Cs₂AgBi (space group Cmcm) was studied in r2SCAN+rVV10, where its heat of formation equals -0.33 eV atom⁻¹.
half-Heusler TiIrSb was studied in DFT-r2SCAN, where its heat of formation equals -0.94 eV atom⁻¹.
Within r2SCAN+rVV10, Y3O4Br (space group Cmcm) is found to have a heat of formation of -3.67 eV atom⁻¹.
Within r2SCAN+rVV10, NiSbTe (space group P2₁3) is found to have a heat of formation of -0.22 eV atom⁻¹.
MnSO₄ (space group Cmcm) was studied in r2SCAN+rVV10, where its heat of formation equals -1.77 eV atom⁻¹. In experiments on MnSO4 (Cmcm), the formation enthalpy is -1063 kJ/mol (298 K).
double perovskite Ba₂MgWO₆ was studied in r2SCAN+U, where its heat of formation equals -3.00 eV atom⁻¹.
V2MoO6F4 (space group P21) was studied in r2SCAN+rVV10, where its heat of formation equals -2.54 eV atom⁻¹.
cubic CdSe (space group F-43m) (no spin) was studied in r2SCAN+rVV10, where its heat of formation equals -0.73 eV atom⁻¹. Experiment gives CdSe (hexagonal, P63mc) a formation enthalpy of -144.8 kJ/mol (298 K).
Cs₂RbHgF₅ (space group Amm2) was studied in DFT-r2SCAN, where its heat of formation equals -2.48 eV atom⁻¹.
Li₂ZnBO₂(BO₃) (space group Cmc2₁) was studied in DFT-r2SCAN, where its heat of formation equals -2.34 eV atom⁻¹.
Within DFT-PBE, tI-Na₂ZnSn₅ is found to have a heat of formation of -0.14 eV atom⁻¹.
Within r2SCAN+rVV10, Eu3AsCl3 (space group Pm-3m) is found to have a heat of formation of -2.33 eV atom⁻¹.
NaV₄O₅ (space group P1) was studied in r2SCAN+U, where its heat of formation equals -2.17 eV atom⁻¹.
wakefieldite (CeVO₄) was studied in DFT-PBE, where its heat of formation equals -2.98 eV atom⁻¹.
Within r2SCAN+U, Li₃Co₂(PO₄)(P₂O₇) (space group P1) is found to have a heat of formation of -2.31 eV atom⁻¹.
Within r2SCAN+rVV10, K₆Po₂Te (space group Immm) is found to have a heat of formation of -1.11 eV atom⁻¹.
Within r2SCAN+rVV10, Rb₂Hg(TeO₃)₂ (space group R-3m) is found to have a heat of formation of -1.29 eV atom⁻¹.
CsAg₂F₅ (space group I4₁md) was studied in DFT-r2SCAN, where its heat of formation equals -1.69 eV atom⁻¹.
Within DFT-r2SCAN, Fe₂TcGa (space group Fm-3m) is found to have a heat of formation of 0.01 eV atom⁻¹.
Within r2SCAN+rVV10, Tl2PbHfSe4 (space group C2/c) is found to have a heat of formation of -0.95 eV atom⁻¹.
Within r2SCAN+rVV10, Cs₂TiAl₂As₄ (space group P4₂/mcm) is found to have a heat of formation of -0.78 eV atom⁻¹.
TiB4O8 (space group I41/a) was studied in DFT-HSE06, where its heat of formation equals -2.60 eV atom⁻¹.
Within DFT-r2SCAN, Mn₂GeO₆ (space group P-31m) is found to have a heat of formation of -1.87 eV atom⁻¹.
ZrTiGa₂ (space group P4/mmm) was studied in DFT-r2SCAN, where its heat of formation equals -0.52 eV atom⁻¹.